Simulation summary

orthorhombic Ag5Al in Pmmn
functional: HSE06
density of states within about 0.4 eV of the Fermi level: 0.255 states/eV per atom

tetragonal Ti4O5 in I4/m, In_Ti, site fraction 1/16
functional: r2SCAN
density of states within about 0.4 eV of the Fermi level: 0.406 states/eV per atom

Ir4InSe8 in I-4m2, neutral In-on-Se antisite (3-fold site), 26-atom cell
functional: HSEsol
density of states within about 0.4 eV of the Fermi level: 0.139 states/eV per atom

cubic ZrCo2Zn in Fm-3m, neutral Co_Zr, supercell of 32 atoms
functional: MVS
density of states within about 0.4 eV of the Fermi level: 0.832 states/eV per atom
spin polarisation near the Fermi level: -27.07 %
net spin moment of the cell: 9.915 μB
largest spin moment on one atom: 2.148 μB

cubic VIr3 in Pm-3m, Pt_Ir, site fraction 1/24
functional: r2SCAN+rVV10
density of states within about 0.4 eV of the Fermi level: 0.596 states/eV per atom

YLu7C3N in Cm
functional: r2SCAN+SOC
density of states within about 0.4 eV of the Fermi level: 0.525 states/eV per atom

Ca2Ir3AuGe4 in P-4m2, neutral Ca vacancy, 40-atom cell
functional: PBEsol
density of states within about 0.4 eV of the Fermi level: 0.554 states/eV per atom

hexagonal V2W3N5 in P-6m2, neutral Va_V, supercell of 40 atoms
functional: PBEsol
density of states within about 0.4 eV of the Fermi level: 0.457 states/eV per atom

Hf5Zr2N7 in I4/mmm, C substituting for N (site 2 of 4), 2.86% C
functional: PBEsol
density of states within about 0.4 eV of the Fermi level: 0.295 states/eV per atom

orthorhombic TiRuSi in Pnma
functional: r2SCAN+D3(BJ)+SOC
density of states within about 0.4 eV of the Fermi level: 0.442 states/eV per atom

Co4Ga3Ge in R3, Si substituting for Ge, 1 in 4
functional: PBEsol
density of states within about 0.4 eV of the Fermi level: 0.895 states/eV per atom
spin polarisation near the Fermi level: -20.21 %
largest spin moment on one atom: 0.499 μB

cubic RhPtGe in F-43m, neutral Va_Pt, supercell of 24 atoms
functional: r2SCAN
density of states within about 0.4 eV of the Fermi level: 0.383 states/eV per atom

FeZrF6 in Fm-3m, Ti substituting for Zr, 1 in 4
functional: r2SCAN
remark: doubtful: the run may have ended in a false, metastable or unconverged electronic or spin state
density of states within about 0.4 eV of the Fermi level: 0.401 states/eV per atom
spin polarisation near the Fermi level: -99.97 %

Ba2Rh5Ge4 in Fmmm, neutral Ge vacancy, 33-atom cell
functional: PBEsol
density of states within about 0.4 eV of the Fermi level: 0.395 states/eV per atom

Sr2Au4ZnSi3 in C222, Al substituting for Si (5-fold site), 1 in 9
functional: r2SCAN+SOC
density of states within about 0.4 eV of the Fermi level: 0.368 states/eV per atom

γ-molybdenum monocarbide in P-6m2
functional: r2SCAN+SOC
density of states within about 0.4 eV of the Fermi level: 0.215 states/eV per atom

FeSi2 in P4/mmm, Cd substituting for Fe, 1 in 8
functional: r2SCAN
density of states within about 0.4 eV of the Fermi level: 0.223 states/eV per atom
spin polarisation near the Fermi level: 31.31 %
net spin moment of the cell: 6.015 μB
largest spin moment on one atom: 1.138 μB

CuAl2-type iron digermanide, Ni_Fe, site fraction 1/8
functional: r2SCAN+rVV10
density of states within about 0.4 eV of the Fermi level: 0.422 states/eV per atom
spin polarisation near the Fermi level: -10.47 %
net spin moment of the cell: 9.987 μB
largest spin moment on one atom: 2.065 μB

Zr4Co7Ge6 in Im-3m, Sb substituting for Ge, 1 in 12
functional: AM05
density of states within about 0.4 eV of the Fermi level: 0.602 states/eV per atom

NiAgAl3 in P3m1
functional: optB88-vdW
density of states within about 0.4 eV of the Fermi level: 0.225 states/eV per atom

orthorhombic Ti6Co5Cu in Immm
functional: LDA
density of states within about 0.4 eV of the Fermi level: 1.219 states/eV per atom
largest spin moment on one atom: 0.008 μB

tetragonal Y2Sc2O in P4/mmm, In_Sc (12-fold site), site fraction 1/12
functional: r2SCAN+SOC
density of states within about 0.4 eV of the Fermi level: 0.993 states/eV per atom

A-site-ordered perovskite LuFe4Cu3O12
functional: SOGGA
density of states within about 0.4 eV of the Fermi level: 0.584 states/eV per atom
spin polarisation near the Fermi level: -26.35 %
largest spin moment on one atom: 2.482 μB

tetragonal RuO2 (ruthenium(IV) oxide) in P42/mnm, As_Ru, site fraction 1/8
functional: r2SCAN
density of states within about 0.4 eV of the Fermi level: 0.544 states/eV per atom